Simulation summary

| Formula | Method | Closest H separation at the energetically most favourable adsorption site [Å] | Vertical adatom height in the most favourable adsorption site, referenced to the clean surface's outermost atom [Å] | Bader charge at the most stable site [e] | abs(m_s) of the adatom from Hirshfeld partitioning, lowest-energy adsorption site [Bohr magnetons] |
|---|---|---|---|---|---|
| individual Ni adatom on the Ru(0001) slab with all fcc sites occupied by H atoms | r2SCAN+rVV10 | 1.75 | 0.88 | 0.28 | 0.33 |